Simulation summary

A Zn atom (bonded to 4 O at 1.97 to 2.02 Å) in amorphous InGaZnO4 quenched at 3 K/ps (defect-free, melt-quenched sample 4) was studied in r²SCAN with semicore states (remark: such values missed their lab check; a learned potential made the glass), where its electric quadrupole interaction constant C_Q(⁶⁷Zn) equals 26.3 MHz.